When AgCu3 (space group P4/nmm) is calculated with DFT-LDA, the N(E) within ~0.2 eV of EF is 0.287 states/eV per atom.
We ran WC on cubic Ta3Al2C (space group P4132) (remark: doubtful: it includes the strain energy of another functional's geometry) and found that its heat of formation is -0.5 eV per atom.